First-principles data

compound; system; theory; remark; result
amorphous In-Ga-O with In:Ga = 1:2; "O atom (bonded to 3 Ga; 3.12 Å from the defect) at interstitial H (charge -1; as H on metal; nearest metals Ga at 1.6 Å, Ga at 2.2 Å, Ga at 2.6 Å, In at 2.8 Å and Ga at 3.1 Å)"; r2SCAN; "such values missed their lab check; a learned potential made the glass; usually not the lowest form at this charge"; "¹⁷O quadrupole coupling C_Q (eQV_zz/h) 5.38 MHz; electric field gradient asymmetry parameter 0.48"
non-crystalline In–Ga–Zn oxide with [In]:[Ga]:[Zn] = 1:4:1; "O atom (bonded to 3 Ga; 3.33 Å from the defect) at an O vacancy (charge +2; the missing O was bonded to 1 In and 2 Ga; nearest metals Ga at 2.6 Å, In at 2.6 Å, Ga at 2.8 Å, Ga at 3.0 Å and Ga at 3.2 Å)"; HSE06 on r²SCAN geometries; "such values missed their lab check; a learned potential made the glass"; ¹⁷O quadrupole coupling C_Q (eQV_zz/h) 4.40 MHz
amorphous Ga-Zn-O with Ga:Zn = 1:1; O atom (bonded to 2 Ga and 1 Zn at 1.81 to 1.93 Å), defect-free, quenched sample 8; LAK on r²SCAN geometries; "such values missed their lab check; a learned potential made the glass"; ¹⁷O quadrupole coupling C_Q (eQV_zz/h) 5.47 MHz
amorphous In-Zn-O with In:Zn = 2:1; "O atom (bonded to 3 In and 1 Zn; 3.46 Å from the defect) at an O vacancy (charge +2; the missing O was bonded to 4 In; nearest metals In at 2.1 Å, In at 2.3 Å, In at 2.5 Å, In at 2.6 Å and In at 3.3 Å)"; LAK on r²SCAN geometries; "such values missed their lab check; a learned potential made the glass"; ¹⁷O quadrupole coupling C_Q (eQV_zz/h) 2.28 MHz
amorphous Ga-Zn-O with Ga:Zn = 2:1; O atom (bonded to 3 Ga at 1.86 to 1.93 Å), defect-free, quenched sample 6; LAK on r²SCAN geometries; "such values missed their lab check; a learned potential made the glass"; ¹⁷O quadrupole coupling C_Q (eQV_zz/h) 4.88 MHz
amorphous In-Zn-O with In:Zn = 1:3; "O atom (bonded to 4 Zn; 3.87 Å from the defect) at interstitial H (charge +1; as a hydroxyl; nearest metals Zn at 2.3 Å, Zn at 2.4 Å, In at 2.6 Å, In at 2.8 Å and In at 2.9 Å)"; r2SCAN; "such values missed their lab check; a learned potential made the glass"; "¹⁷O quadrupole coupling C_Q (eQV_zz/h) 3.45 MHz; electric field gradient asymmetry parameter 0.49"
amorphous Ga-Zn oxide (Ga:Zn = 1:2); "O atom (bonded to 4 Zn; 2.83 Å from the defect) at an O vacancy holding one H (charge -1; as H on metal; the missing O was bonded to 1 Ga and 3 Zn; nearest metals Zn at 1.3 Å, Ga at 1.7 Å, Zn at 2.0 Å, Zn at 2.1 Å and Zn at 3.2 Å)"; HSE06 on r²SCAN geometries; "such values missed their lab check; a learned potential made the glass; it may ionize in a larger cell; metals trap two of the electrons, and in HSE06 such forms are almost never as stable as charge +1"; ¹⁷O quadrupole coupling C_Q (eQV_zz/h) 3.29 MHz
amorphous In-Ga-Zn oxide (In:Ga:Zn = 2:1:3); "O atom (of a hydroxyl; neighbours Ga at 1.88 Å (which has 3 O), Ga at 1.96 Å (5 O); H at 0.987 Å; 0.99 Å from the defect) at interstitial H (charge -1; as a hydroxyl; nearest metals Zn at 2.4 Å, Ga at 2.5 Å, Ga at 2.5 Å, Ga at 2.6 Å and Zn at 3.3 Å)"; r2SCAN; "such values missed their lab check; a learned potential made the glass; metals trap two of the electrons, and in HSE06 such forms are almost never as stable as charge +1; includes a lasting rearrangement of the glass"; "¹⁷O quadrupole coupling C_Q (eQV_zz/h) 6.86 MHz; electric field gradient asymmetry parameter 0.49"
amorphous In-Zn-O with In:Zn = 1:1; "O atom (bonded to 2 In and 2 Zn; 3.44 Å from the defect) at an O vacancy with one H 4.1 Å away (charge -1; as H on metal; the missing O was bonded to 2 In and 2 Zn; the metals nearest to the vacant site are Zn at 1.6 Å, In at 1.8 Å, In at 2.5 Å, In at 3.1 Å and Zn at 3.3 Å)"; LAK on r²SCAN geometries; "such values missed their lab check; a learned potential made the glass; metals trap two of the electrons, and in HSE06 such forms are almost never as stable as charge +1; the sign means little, as η is near 1"; ¹⁷O quadrupole coupling C_Q (eQV_zz/h) -2.62 MHz
amorphous In-Zn-O with In:Zn = 1:2; "O atom (neighbours Zn at 2.00 Å (which has 4 O), Zn at 2.01 Å (4 O), Zn at 2.06 Å (4 O), In at 2.06 Å (4 O); 2.26 Å from the defect) at an O vacancy (charge +2; the missing O was bonded to 2 In and 2 Zn; nearest metals Zn at 2.2 Å, In at 2.5 Å, In at 2.6 Å, Zn at 2.7 Å and Zn at 3.1 Å)"; r2SCAN; "such values missed their lab check; a learned potential made the glass; the sign means little, as η is near 1"; "¹⁷O quadrupole coupling C_Q (eQV_zz/h) -1.65 MHz; electric field gradient asymmetry parameter 0.86"
a-InGaZnO4 (cooling rate 270 K/ps); "O atom (bonded to 1 Ga and 3 Zn; 3.16 Å from the defect) at interstitial H (charge +1; as a hydroxyl; nearest metals Zn at 2.3 Å, Zn at 2.6 Å, In at 2.7 Å, Ga at 2.7 Å and Zn at 2.7 Å)"; HSE06 on r²SCAN geometries; "such values missed their lab check; a learned potential made the glass"; ¹⁷O quadrupole coupling C_Q (eQV_zz/h) -2.38 MHz
amorphous Ga-Zn oxide (Ga:Zn = 1:5); "O atom (bonded to 1 Ga and 3 Zn; 3.62 Å from the defect) at an O vacancy with one H 2.3 Å away (charge -1; as H on metal; the missing O was bonded to 2 Ga and 1 Zn; the metals nearest to the vacant site are Ga at 1.6 Å, Ga at 1.8 Å, Zn at 2.5 Å, Zn at 2.9 Å and Zn at 3.3 Å)"; r2SCAN; "such values missed their lab check; a learned potential made the glass; metals trap two of the electrons, and in HSE06 such forms are almost never as stable as charge +1"; "¹⁷O quadrupole coupling C_Q (eQV_zz/h) -1.26 MHz; electric field gradient asymmetry parameter 0.23"
Ga2O3 (amorphous); "O atom (bonded to 3 Ga; 3.99 Å from the defect) at an O vacancy (charge 0; the missing O was bonded to 3 Ga; nearest metals Ga at 1.4 Å, Ga at 1.7 Å, Ga at 2.3 Å, Ga at 3.0 Å and Ga at 3.6 Å)"; HSE06 on r²SCAN geometries; "such values missed their lab check; a learned potential made the glass"; ¹⁷O quadrupole coupling C_Q (eQV_zz/h) 4.02 MHz
non-crystalline In–Ga–Zn oxide with [In]:[Ga]:[Zn] = 2:1:2; O atom (bonded to 3 In and 1 Zn at 1.94 to 2.28 Å), defect-free, quenched sample 6; LAK on r²SCAN geometries; "such values missed their lab check; a learned potential made the glass"; ¹⁷O quadrupole coupling C_Q (eQV_zz/h) -2.17 MHz
non-crystalline In–Ga–Zn oxide with [In]:[Ga]:[Zn] = 3:2:1; "O atom (bonded to 1 Ga and 3 Zn; 3.53 Å from the defect) at interstitial H (charge +1; as a hydroxyl; nearest metals Zn at 2.3 Å, In at 2.4 Å, In at 2.6 Å, In at 2.7 Å and In at 3.5 Å)"; r2SCAN; "such values missed their lab check; a learned potential made the glass"; "¹⁷O quadrupole coupling C_Q (eQV_zz/h) 4.17 MHz; electric field gradient asymmetry parameter 0.88"
amorphous In-Ga-O with In:Ga = 3:1; "O atom (bonded to 1 In and 2 Ga; 3.98 Å from the defect) at interstitial H (charge -1; as H on metal; nearest metals In at 1.8 Å, In at 2.3 Å, Ga at 2.4 Å, Ga at 2.6 Å and Ga at 2.9 Å)"; HSE06 on r²SCAN geometries; "such values missed their lab check; a learned potential made the glass; it may ionize in a larger cell; usually not the lowest form at this charge"; ¹⁷O quadrupole coupling C_Q (eQV_zz/h) 4.21 MHz
amorphous In-Ga-O with In:Ga = 2:1; O atom (bonded to 4 In at 2.16 to 2.30 Å), defect-free, quenched sample 3; LAK on r²SCAN geometries; "such values missed their lab check; a learned potential made the glass"; ¹⁷O quadrupole coupling C_Q (eQV_zz/h) -1.86 MHz
amorphous In-Zn oxide (In:Zn = 1:5); O atom (bonded to 4 Zn at 1.97 to 2.15 Å), defect-free, quenched sample 3; r²SCAN with semicore states; "such values missed their lab check; a learned potential made the glass"; ¹⁷O quadrupole coupling C_Q (eQV_zz/h) -3.10 MHz
non-crystalline In–Ga–Zn oxide with [In]:[Ga]:[Zn] = 5:1:3; "O atom (bonded to 2 In and 2 Zn; 3.45 Å from the defect) at an O vacancy with one H 3.8 Å away (charge -1; as H on metal; the missing O was bonded to 1 Ga and 2 Zn; the metals nearest to the vacant site are In at 1.6 Å, In at 1.8 Å, Zn at 1.9 Å, Zn at 3.5 Å and In at 3.6 Å)"; HSE06 on r²SCAN geometries; "such values missed their lab check; a learned potential made the glass; it may ionize in a larger cell; metals trap two of the electrons, and in HSE06 such forms are almost never as stable as charge +1"; ¹⁷O quadrupole coupling C_Q (eQV_zz/h) -2.60 MHz
amorphous In-Ga oxide (In:Ga = 1:5); "O atom (bonded to 1 In and 2 Ga; 3.96 Å from the defect) at an O vacancy holding one H (charge -1; as H on metal; the missing O was bonded to 1 In and 2 Ga; nearest metals Ga at 1.7 Å, In at 1.9 Å, Ga at 2.1 Å, Ga at 3.1 Å and Ga at 3.6 Å)"; HSE06 on r²SCAN geometries; "such values missed their lab check; a learned potential made the glass; metals trap two of the electrons, and in HSE06 such forms are almost never as stable as charge +1"; ¹⁷O quadrupole coupling C_Q (eQV_zz/h) 4.70 MHz
amorphous In-Zn-O with In:Zn = 5:1; "O atom (bonded to 4 In; 3.35 Å from the defect) at interstitial H (charge -1; as H on metal; nearest metals In at 1.9 Å, In at 1.9 Å, In at 3.2 Å, In at 3.2 Å and In at 3.5 Å)"; HSE06 on r²SCAN geometries; "such values missed their lab check; a learned potential made the glass; usually not the lowest form at this charge; includes a lasting rearrangement of the glass"; ¹⁷O quadrupole coupling C_Q (eQV_zz/h) 4.41 MHz
non-crystalline In–Ga–Zn oxide with [In]:[Ga]:[Zn] = 1:2:1; O atom (bonded to 3 In and 1 Ga at 1.97 to 2.24 Å), defect-free, quenched sample 8; LAK on r²SCAN geometries; "such values missed their lab check; a learned potential made the glass"; ¹⁷O quadrupole coupling C_Q (eQV_zz/h) 2.00 MHz
non-crystalline In–Ga–Zn oxide with [In]:[Ga]:[Zn] = 1:1:4; "O atom (neighbours Ga at 1.85 Å (which has 4 O), Zn at 1.94 Å (4 O), In at 2.13 Å (3 O); 2.68 Å from the defect) at an O vacancy holding one H (charge -1; as H on metal; the missing O was bonded to 1 In and 2 Zn; nearest metals Zn at 1.6 Å, Zn at 1.8 Å, In at 1.8 Å, Zn at 2.8 Å and In at 2.9 Å)"; r2SCAN; "such values missed their lab check; a learned potential made the glass; metals trap two of the electrons, and in HSE06 such forms are almost never as stable as charge +1"; "¹⁷O quadrupole coupling C_Q (eQV_zz/h) 4.69 MHz; electric field gradient asymmetry parameter 0.84"
non-crystalline In–Ga–Zn oxide with [In]:[Ga]:[Zn] = 10:1:1; "O atom (bonded to 2 In and 1 Zn; to 3 In and 1 Zn without the defect; 2.72 Å from the defect) at interstitial H (charge -1; as H on metal; nearest metals In at 1.9 Å, In at 2.0 Å, Zn at 2.5 Å, In at 3.0 Å and In at 3.6 Å)"; HSE06 on r²SCAN geometries; "such values missed their lab check; a learned potential made the glass; usually not the lowest form at this charge"; ¹⁷O quadrupole coupling C_Q (eQV_zz/h) 3.41 MHz